Calculated properties

Q: What does PET-OMAD-S (machine-learned potential) give for Ag1 Pd1 Zr4 [I422, no. 97]?
A: The elastic modulus C11 is 127.5 GPa, the elastic modulus C12 is 112.9 GPa, the elastic modulus C13 is 91.93 GPa, the elastic modulus C33 is 174.4 GPa and the elastic modulus C44 is 28.37 GPa.

Q: What does r2SCAN+rVV10 give for Ge1 In1 Sb1 Te4 [R3m, no. 160]?
A: The lowest optical phonon frequency at Γ (imaginary shown as negative) is 16.75 cm-1.

Q: What does HSE06 give for La1 Ni1 Pt1 Si1 [R3m, no. 160] (on the lattice of LaPtNiAl)?
A: The calculated bandgap energy is 0.00 eV.

Task: estimate the r²SCAN result for thortveitite (Sc₂Si₂O₇) [C2/m, no. 12] (-1.2% biaxial strain in the (001) plane).
Answer: calculated lowest direct bandgap 5.158 eV